Compound  Space group  Case  Theory  Remark  E_sol of Sn at the highest saddle point (μ_Sn = E_bulk) [eV]
MoSi2  I4/mmm  Sn hopping between interstitial positions  optB86b-vdW on r2SCAN geometries  not checked against measurements; may not be converged with the cell's size; a lower, disordered structure isn't counted  9.31